Task: estimate the SOGGA11 result for AuNaRb2O (P4/mmm).
Answer: formation enthalpy -0.32 eV per atom